First-principles data

- TaC(100)-supported Al_5 cluster (bare support), lowest flat-lying form: r²SCAN+rVV10 closest Al···Al contact within the cluster 2.91 Å, nearest-neighbour distance to surface C 2.02 Å, net Bader charge of the cluster 2.95 e, net Hirshfeld spin moment of the cluster 0.0 Bohr magnetons, energy to detach the cluster from the support with its shape held frozen (positive if bound) 11.16 eV